Simulation summary

amorphous InGaZnO4 of low density (5.24 g/cm³), O atom (bonded to 1 In, 1 Ga and 1 Zn at 1.83 to 2.05 Å), defect-free, quenched sample 8 by HSE06 on r2SCAN geometries (remark: such values missed their lab check; a learned potential made the glass) => ¹⁷O quadrupolar coupling constant C_Q 4.87 MHz